When an O atom (bonded to 2 In, 1 Ga and 1 Zn; 3.04 Å from the defect) at interstitial H (charge +1; as a hydroxyl; nearest metals Zn at 2.3 Å, Zn at 2.4 Å, In at 2.6 Å, Zn at 2.7 Å and Ga at 2.9 Å) in InGaZnO4 in a low-density amorphous state at 4.75 g/cm³ is calculated with r²SCAN (remark: such values missed their lab check; a learned potential made the glass), the ¹⁷O NMR quadrupolar coupling parameter C_Q is 3.92 MHz and the η (EFG) is 0.16.